{"formula": "K2Zn2ScInCl12", "sg": "C2", "xc": "r2SCAN", "alloy formation enthalpy from the P312 parent compounds KZnInCl6 and KZnScCl6 [meV per atom]": -0.029}